compound, symmetry, case, theory, remark, result
Hf2ZrTiN4, P4/mmm, "Pb substituting for Zr, 1 in 4", r2SCAN+SOC, -, DOS within ~0.4 eV of EF 0.341 states/eV per atom
Zr4AlGe7, C2, -, DFT-PBEsol, doubtful: it relaxed to a cell whose proportions differ from the given one's by over 8%, DOS within ~0.4 eV of EF 0.227 states/eV per atom
Cu3Au-type TaIr3, -, "Bi_{Ta}, substitution level 1/8", optB86b-vdW, -, DOS within ~0.4 eV of EF 0.459 states/eV per atom
intermetallic CuAuSn, I4/mmm, "Ga_{Au}, substitution level 1/10", TM, -, DOS within ~0.4 eV of EF 0.316 states/eV per atom
intermetallic Sr2Pt4Ga3Bi, C222, "Zn_{Ga} (4-fold site), substitution level 1/9", DFT-PBEsol, -, DOS within ~0.4 eV of EF 0.464 states/eV per atom
Ti2N2S, P63/mmc, "As_{S}, substitution level 1/6", DFT-r2SCAN, -, DOS within ~0.4 eV of EF 0.142 states/eV per atom
cubic Laves phase YCo2, Fd-3m, -, optPBE-vdW, -, DOS within ~0.4 eV of EF 1.244 states/eV per atom; spin polarisation of the electronic states near the Fermi level -41.14 %; maximum site-projected spin moment 0.890 μ_B
Y8FeSb3Te4, R-3m, -, DFT-r2SCAN, -, DOS within ~0.4 eV of EF 0.525 states/eV per atom
Cu2Sb2S5, -, sheet, N12, -, DOS within ~0.4 eV of EF 0.587 states/eV per atom
AgPd2AuO4 (silver palladium gold oxide), P2/m, "N_{O} (3-fold site), substitution level 1/12", DFT-PBEsol, doubtful: it relaxed to a cell whose proportions differ from the given one's by over 8%, DOS within ~0.4 eV of EF 0.330 states/eV per atom
intermetallic Zr4NiGa, I422, "Zn_{Ni}, substitution level 1/4", DFT-HSE06, -, DOS within ~0.4 eV of EF 0.825 states/eV per atom
intermetallic Ta4Re2MoIr, Pmmm, -, DFT-r2SCAN, -, DOS within ~0.4 eV of EF 0.439 states/eV per atom; GH 133.7 GPa; VRH Young's modulus 346.1 GPa; VRH Poisson's ratio 0.295; longitudinal sound speed in the polycrystalline material 5.101 km s⁻¹; transverse acoustic velocity vT in polycrystalline form 2.751 km s⁻¹
intermetallic MgScCu4, F-43m, "neutral V_{Mg}, supercell of 48 atoms", DFT-HSE06, -, DOS within ~0.4 eV of EF 0.390 states/eV per atom
Ag2ZnAsS4, I-4, "neutral Ag_{As}, supercell of 32 atoms", DFT-HSE06, -, DOS within ~0.4 eV of EF 0.163 states/eV per atom
intermetallic Ca4Ag3Bi8, P-4m2, -, DFT-r2SCAN, -, DOS within ~0.4 eV of EF 0.584 states/eV per atom
intermetallic BaInBi4, F-43m, "Sb_{Bi}, 25% Sb doping", DFT-r2SCAN, "doubtful: the cells may differ in a second way, such as a distortion that only some of them made, so their differences needn't come from the stated change", DOS within ~0.4 eV of EF 0.434 states/eV per atom
ScInSe2, R3m, -, DFT-PBEsol, -, DOS within ~0.4 eV of EF 0.143 states/eV per atom
rocksalt scandium monoselenide, Fm-3m, "Ge_{Sc}, substitution level 1/16", r2SCAN+rVV10, -, DOS within ~0.4 eV of EF 0.586 states/eV per atom
Hf3Ti3C2N4, P3m1, "Zr_{Hf} (site 3 of 3), substitution level 1/12", DFT-PBEsol, -, DOS within ~0.4 eV of EF 0.313 states/eV per atom
ZrFe3Ge2, P63/mmc, "neutral Ge vacancy, 36-atom cell", DFT-r2SCAN, -, DOS within ~0.4 eV of EF 0.621 states/eV per atom; spin polarisation of the electronic states near the Fermi level -16.92 %; total magnetic moment per cell 42.86 μ_B; maximum site-projected spin moment 2.950 μ_B
LaTi7Ni4, Imm2, far pair, r2SCAN+SOC, -, DOS within ~0.4 eV of EF 1.364 states/eV per atom
intermetallic Sr2Pd(001) slab, Pnma, 4.8 Å thick film, DFT (LDA), -, DOS within ~0.4 eV of EF 0.477 states/eV per atom
intermetallic BaPd5, P6/mmm, "Au_{Pd} (8-fold site), substitution level 1/30", DFT-PBEsol, -, DOS within ~0.4 eV of EF 0.847 states/eV per atom
AlB2-type niobium diboride, P6/mmm, "P_{B}, substitution level 1/16", HSE12s, -, DOS within ~0.4 eV of EF 0.329 states/eV per atom
Sr2CaNbO6 (strontium calcium niobium oxide), P21/c, "neutral V_{O} (site 1 of 3), supercell of 40 atoms", DFT-PBEsol, -, DOS within ~0.4 eV of EF 0.747 states/eV per atom
Sc9SbGe6, P-31m, far pair, DFT-HSE06, -, DOS within ~0.4 eV of EF 0.460 states/eV per atom
L12 TiIr3, -, "W_{Ir}, substitution level 1/24", vdW-DF2, -, DOS within ~0.4 eV of EF 0.728 states/eV per atom
intermetallic Ru5Rh4Pt, Pm, -, DFT-HSE06, -, DOS within ~0.4 eV of EF 0.900 states/eV per atom
Zr2Nb3Fe, R-3m, -, TPSS, -, DOS within ~0.4 eV of EF 0.935 states/eV per atom
intermetallic MgSc2Ni, P4/mmm, "Zn_{Mg}, substitution level 1/8", GAM, -, DOS within ~0.4 eV of EF 0.872 states/eV per atom
intermetallic IrPd, Fddd, -, DFT-HSE06, -, DOS within ~0.4 eV of EF 0.775 states/eV per atom
Zr5Sn3Si, P63/mcm, "In substituting for Sn, 1 in 12", DFT-r2SCAN, -, DOS within ~0.4 eV of EF 0.584 states/eV per atom